DFT results

[PBE] Sr2HfTiO6 [Amm2], [001]–[100] shear strain: +3.6%: nearest-neighbor distance averaged over all atoms = 2.085 Å, shortest Sr–neighbor distance in the first coordination shell = 2.651 Å, maximum distance from Sr to its first-shell neighbors = 3.170 Å
[PBEsol] Li5AgO2S [P4/mmm], [100] axis strained by +1.5%, remaining dimensions unchanged: nearest-neighbor distance averaged over all atoms = 2.019 Å, shortest Li–neighbor distance in the first coordination shell = 1.919 Å, maximum distance from Li to its first-shell neighbors = 2.033 Å
[PBE] PbFe2SnO6 [R3], [1-100]–[11-20] shear strain: +6.75%: nearest-neighbor distance averaged over all atoms = 2.014 Å, shortest Pb–neighbor distance in the first coordination shell = 2.434 Å, maximum distance from Pb to its first-shell neighbors = 2.654 Å
[PBE] MnAgP [P-62m], on the lattice of MnNiP: nearest-neighbor distance averaged over all atoms = 2.242 Å, mean bond length between the Ag site and its 4 nearest neighbours = 2.252 Å
[r2SCAN] Hf2ZrTiN4 [C2/m], [001]–[010] shear strain: +3%: nearest-neighbor distance averaged over all atoms = 2.201 Å, shortest Zr–neighbor distance in the first coordination shell = 2.252 Å, maximum distance from Zr to its first-shell neighbors = 2.293 Å
[PBEsol] ZrHfSi2 [P21/m], on the lattice of ZrTiSi2: nearest-neighbor distance averaged over all atoms = 2.523 Å, mean bond length between the Hf site and its 7 nearest neighbours = 2.688 Å
[PBE+D3(BJ)] ordered GaSe0.875S0.125 [P3m1], +1% equibiaxial strain in (0001), other strain components zero: nearest-neighbor distance averaged over all atoms = 2.457 Å, shortest Ga–neighbor distance in the first coordination shell = 2.403 Å, maximum distance from Ga to its first-shell neighbors = 2.483 Å
[PBE+D3(BJ)] InVN2Cl2 [Cm], -3% equibiaxial strain in (100), other strain components zero: nearest-neighbor distance averaged over all atoms = 2.050 Å, shortest N–neighbor distance in the first coordination shell = 1.642 Å, maximum distance from N to its first-shell neighbors = 2.109 Å
[PBE] TiReSi [P-62m], [0001] axis strained by +3%, remaining dimensions unchanged: nearest-neighbor distance averaged over all atoms = 2.538 Å, shortest Ti–neighbor distance in the first coordination shell = 2.660 Å, maximum distance from Ti to its first-shell neighbors = 2.941 Å
[PBE] WMo2N3 [C2/m], [001]–[010] shear strain: +2.25%: nearest-neighbor distance averaged over all atoms = 2.164 Å, shortest W–neighbor distance in the first coordination shell = 2.156 Å, maximum distance from W to its first-shell neighbors = 2.199 Å
[PBEsol] HfTaSi4 [Amm2], keeping the TiTaSi4 lattice: nearest-neighbor distance averaged over all atoms = 2.499 Å, mean bond length between the Hf site and its 10 nearest neighbours = 2.686 Å
[LDA] In2AlSb3 [P3m1], +2% uniaxial strain along [11-20], other dimensions held: nearest-neighbor distance averaged over all atoms = 2.716 Å, shortest In–neighbor distance in the first coordination shell = 2.768 Å, maximum distance from In to its first-shell neighbors = 2.798 Å
[PBE] Zn2In2S5, sheet, +3% biaxial strain in its plane: nearest-neighbor distance averaged over all atoms = 2.436 Å, separation of the outermost nuclei along the surface normal = 12.36 Å, shortest In–neighbor distance in the first coordination shell = 2.494 Å, maximum distance from In to its first-shell neighbors = 2.761 Å
[PBE] Zr2HfCN2 [P3m1], on the lattice of Ti2HfCN2: nearest-neighbor distance averaged over all atoms = 2.179 Å, mean bond length between the Zr site and its 6 nearest neighbours = 2.203 Å
[PBE+D3(BJ)] ordered RuBr1.5I1.5 [Amm2], +1.6% equibiaxial strain in (100), other strain components zero: nearest-neighbor distance averaged over all atoms = 2.586 Å, shortest Br–neighbor distance in the first coordination shell = 2.538 Å, maximum distance from Br to its first-shell neighbors = 2.548 Å
[PBEsol] Ge2Si [C2/m], +1% biaxial strain in the (010) plane, other dimensions held: nearest-neighbor distance averaged over all atoms = 2.418 Å, shortest Si–neighbor distance in the first coordination shell = 2.375 Å, maximum distance from Si to its first-shell neighbors = 2.432 Å
[PBEsol] TiCoPtAl [P4mm], on the lattice of TiCoNiAl: nearest-neighbor distance averaged over all atoms = 2.469 Å, mean bond length between the Pt site and its 14 nearest neighbours = 2.725 Å
[PBE] Ba2ZrSnO6 [Pmmm], keeping the Ba2TiSnO6 lattice: nearest-neighbor distance averaged over all atoms = 2.216 Å, mean bond length between the Zr site and its 5 nearest neighbours = 2.060 Å
[PBEsol] AlBN2 [P3m1], +4.5% biaxial strain in the (0001) plane, other dimensions held: nearest-neighbor distance averaged over all atoms = 1.675 Å, shortest B–neighbor distance in the first coordination shell = 1.524 Å, maximum distance from B to its first-shell neighbors = 1.524 Å
[PBEsol] PbSnSeTe [P4/mmm], [110] axis strained by +2%, remaining dimensions unchanged: nearest-neighbor distance averaged over all atoms = 3.100 Å, shortest Pb–neighbor distance in the first coordination shell = 3.100 Å, maximum distance from Pb to its first-shell neighbors = 3.178 Å
[PBE+D3(BJ)] Ag2Ga2SSe3 [P3m1], on the lattice of In2Ga2SSe3: nearest-neighbor distance averaged over all atoms = 2.526 Å, mean bond length between the Ag site and its 4 nearest neighbours = 2.603 Å
[PBEsol] ScAl3O6 [R3], -1.5% equibiaxial strain in (0001), other strain components zero: nearest-neighbor distance averaged over all atoms = 1.867 Å, shortest O–neighbor distance in the first coordination shell = 1.841 Å, maximum distance from O to its first-shell neighbors = 2.187 Å
[PBEsol] Ca3Zr3In2N2 [P-4m2], on the lattice of Sr3Zr3In2N2: nearest-neighbor distance averaged over all atoms = 2.547 Å, mean bond length between the Ca site and its 2 nearest neighbours = 2.449 Å
[PBE] HfTa5C6 [C2/m], [010]–[001] shear strain: +0.75%: nearest-neighbor distance averaged over all atoms = 2.236 Å, shortest Hf–neighbor distance in the first coordination shell = 2.278 Å, maximum distance from Hf to its first-shell neighbors = 2.288 Å
[PBE] Ba2LaAg3O7 [Pmmm], keeping the Ba2LaCu3O7 lattice: nearest-neighbor distance averaged over all atoms = 2.143 Å, mean first-shell distance at the Ag site = 2.024 Å
[PBE] ZnGeCl6, two-dimensional (2D) nanosheet, keeping the ZnGeBr6 lattice: nearest-neighbor distance averaged over all atoms = 2.390 Å, separation of the outermost nuclei along the surface normal = 2.684 Å, mean bond length between the Cl site and its 2 nearest neighbours = 2.467 Å
[PBEsol] BaCdAsF [P4/nmm], keeping the BaCdSbF lattice: nearest-neighbor distance averaged over all atoms = 2.759 Å, mean bond length between the As site and its 4 nearest neighbours = 2.816 Å
[PBE] Cd3Zn5S5Se3 [Cm], [010] axis strained by +1.6%, remaining dimensions unchanged: nearest-neighbor distance averaged over all atoms = 2.440 Å, shortest Cd–neighbor distance in the first coordination shell = 2.553 Å, maximum distance from Cd to its first-shell neighbors = 2.654 Å
[PBE] NbSi2 [I4/mmm], keeping the MoSi2 lattice: nearest-neighbor distance averaged over all atoms = 2.610 Å, mean bond length between the Nb site and its 10 nearest neighbours = 2.629 Å
[r2SCAN] CuMg [Pm-3m], [001]–[110] shear strain: +2.25%: nearest-neighbor distance averaged over all atoms = 2.669 Å, shortest Mg–neighbor distance in the first coordination shell = 2.669 Å, maximum distance from Mg to its first-shell neighbors = 2.727 Å
[PBE] ordered VS1.75Se0.25 [R3m], keeping the Hf4S7Se lattice: nearest-neighbor distance averaged over all atoms = 2.334 Å, mean bond length between the V site and its 6 nearest neighbours = 2.493 Å
[PBE] LaLuTa2O8 [P2], keeping the YLuTa2O8 lattice: nearest-neighbor distance averaged over all atoms = 1.981 Å, mean bond length between the La site and its 6 nearest neighbours = 2.388 Å